Calculated properties

BST50 (BaSrTi<sub>2</sub>O<sub>6</sub>) (Imm2, orthorhombic) was studied in MS1 (remark: doubtful), where its energy of mixing from BaTiO3 and SrTiO3 in the Amm2 structure equals 6.179 meV/atom.

NiAsO2 (P1) was studied in r²SCAN+rVV10 (remark: not the ground state), where its largest spin moment on one atom equals 1.621 μB.

Within rMS-RPBEl, a (0001) slab of MoRu<sub>2</sub> (P6<sub>3</sub>/mmc, hexagonal) (19.6 Å thin film) is found to have a density of states within about 0.2 eV of the Fermi level of 1.023 states/eV per atom.

A (010) slab of CsAsH<sub>2</sub> (Cm, monoclinic) (5.9 Å thin film) was studied in HSE, where its surface energy equals 0.1 J/m².

The (11-20) surface of K2PdNiH6 (P-3m1) (5.6 Å film) was studied in GGA-PBEsol, where its electron affinity equals 1.9 eV.

TaCr<sub>3</sub>S<sub>8</sub> (R-3m, rhombohedral) was studied in GGA-PBEsol, where its density of states within about 0.4 eV of the Fermi level equals 0.525 states/eV per atom, its spin polarisation near the Fermi level equals 64.81 % and its largest spin moment on one atom equals 2.273 μB.

Zn at the Nb position (Zn<sub>Nb</sub>) in wolframite-type scandium niobate (substitution level 1/4) was studied in HSE, where its lattice constant a equals 4.800 Å, its lattice constant b equals 5.711 Å, its lattice constant c equals 5.118 Å, its mean distance from the doped site to its 6 nearest neighbours equals 2.041 Å and its change in volume per atom equals 0.866 %.

Within GGA-PBEsol, palladium diselenide (PdSe<sub>2</sub>) (Pa-3, cubic) is found to have a Poisson's ratio (Hill average) of 0.385, a longitudinal speed of sound in a polycrystal of 4.135 km/s, a transverse speed of sound in a polycrystal of 1.786 km/s and an elastic Debye temperature of 223.6 K.

A (110) slab of TiMnIrZn (F-43m, cubic) (6.3 Å thin film) was studied in PBEsol+DMFT, where its largest lasting moment of a d shell in the paramagnet equals 3.604 μB and its largest instantaneous moment of a d shell equals 3.719 μB.

A (10-10) slab of MgScAu<sub>2</sub> (P6<sub>3</sub>/mmc, hexagonal) (11.8 Å thin film) was studied in HSE, where its calculated band gap equals 0.0 eV.

Na at the Rh position (Na<sub>Rh</sub>) in Ti<sub>2</sub>Rh (I4/mmm, tetragonal) (substitution level 1/9) was studied in optPBE-vdW, where its density of states within about 0.4 eV of the Fermi level equals 0.728 states/eV per atom.

Within GGA-PBEsol, Cs2MgMnCl6 (I4/mmm) is found to have a largest spin moment on one atom of 4.443 μB.

FeTi2Si2 (P4/mbm) was studied in r²SCAN+rVV10, where its energy of formation equals -0.7 eV per atom.

MgSc2Ir (P4/mmm) was studied in GGA-PBEsol (remark: doubtful), where its mean Fermi velocity equals 3.885 10⁵ m/s.

Cs<sub>2</sub>Cu<sub>2</sub>Cd<sub>2</sub>SeS<sub>3</sub> (Cm, monoclinic) was studied in vdW-DF2 (remark: doubtful: the cell and its end members may not have kept one structure), where its energy of mixing from CsCuCdSe2 and CsCuCdS2 in the Cmme structure equals 1.953 meV/atom.

InAl5P2As4 (P1) was studied in r²SCAN, where its lattice constant a equals 4.010 Å, its lattice constant b equals 6.587 Å and its lattice constant c equals 10.60 Å.

Within r²SCAN, Si at the As position (Si<sub>As</sub>) in B<sub>3</sub>As<sub>2</sub>Sb (I-4m2, tetragonal) (substitution level 1/10) is found to have a substitution energy of 0.6 eV.

An ultrathin sheet of Pt<sub>3</sub>PdSe<sub>8</sub> was studied in r²SCAN+rVV10, where its ionization potential equals 5.9 eV.

Within GGA-PBEsol, B at the C position (B<sub>C</sub>) in Ta<sub>4</sub>NbC<sub>4</sub> (I4/m, tetragonal) (substitution level 1/16) is found to have a density of states within about 0.4 eV of the Fermi level of 0.365 states/eV per atom.

A (100) slab of Gd<sub>2</sub>Pd<sub>2</sub>In (P4/mbm, tetragonal) (3.8 Å thin film) was studied in PBEsol+SOC, where its net moment equals 2.8 μB per atom.

The (11-20) surface of K4NaAt5 (R-3m) (7.5 Å film) was studied in r²SCAN, where its surface energy equals 0.2 J/m².

A (11-20) slab of SrLaTeSe (R3m, rhombohedral) (11.0 Å thin film) was studied in r²SCAN, where its mean distance to the nearest neighbour equals 3.055 Å, its distance between the film's outermost nuclei equals 9.257 Å and its shortest distance between two atoms equals 2.924 Å.

A (10-10) slab of Ti<sub>6</sub>BP<sub>2</sub> (P-62m, hexagonal) (11.3 Å thin film) was studied in HSE (remark: doubtful: it includes the strain energy of another functional's geometry), where its surface energy equals 2.5 J/m².

As at the N position (As<sub>N</sub>) (next to 5 Ti and 1 Zr) in ZrTi<sub>2</sub>Nb<sub>2</sub>N<sub>5</sub> (I4mm, tetragonal) (substitution level 1/25) was studied in optPBE-vdW (remark: doubtful: it includes the strain energy of another functional's geometry), where its substitution energy equals 4.2 eV.

Within r²SCAN, a neutral vacancy on the La sublattice (V<sub>La</sub>) in La<sub>2</sub>Ag<sub>3</sub>Cu<sub>2</sub> (C2/m, monoclinic) (28-atom supercell) is found to have a density of states within about 0.4 eV of the Fermi level of 0.551 states/eV per atom.

vanadium monoboride (VB) (Pnma, orthorhombic) was studied in optB88-vdW (remark: doubtful: it includes the strain energy of another functional's geometry), where its energy of formation equals -0.8 eV per atom. Experiment gives VB (Cmcm) a formation enthalpy of -0.71768 eV/atom (298 K).

The (010) surface of La2Co2Ge2N (C2/m) (5.9 Å film) was studied in vdW-DF3-opt2, where its work function equals 3.9 eV.

Ti<sub>2</sub>MnSe<sub>6</sub> (C2/m, monoclinic) was studied in TASK, where its calculated band gap equals 0.0 eV.

Au<sub>3</sub>Ag<sub>7</sub>In<sub>2</sub> (P3m1, trigonal) was studied in HSE, where its density of states within about 0.4 eV of the Fermi level equals 0.280 states/eV per atom.

6R-tantalum diselenide (R3m, rhombohedral) was studied in HSE12, where its density of states within about 0.4 eV of the Fermi level equals 0.426 states/eV per atom.

Within r²SCAN, the (100) surface of Zr2Mo3Ge4 (P21/c) (12.8 Å film) is found to have a surface energy of 1.6 J/m².

Within OFR2, a (100) slab of SrAg<sub>2</sub>GaGe (I4mm, tetragonal) (9.0 Å thin film) (remark: doubtful: it includes the strain energy of another functional's geometry) is found to have a surface energy of 0.9 J/m².